Simulation summary

According to LDA, a two-dimensional (2D) nanosheet of ReMoS4 [#12] (1-layer slab) has a density of states within about 0.2 eV of the Fermi level of 0.519 states/eV per atom. At the MACE-MPA-0 (machine-learned potential) level, BaSrPI [R3m] shows a formation energy of -1.49 eV/atom.